First-principles data

compound & symmetry & case & method & E_vac − E_VBM [eV] \\
\hline
In5P4As(100) surface & I-4m2, no. 119 & 6.4 Å thick layer & LDA & 5.29 \\
wurtzite magnesium telluride(10-10) surface & - & 12.0 Å thick layer & HSE06@PBE & 6.31 \\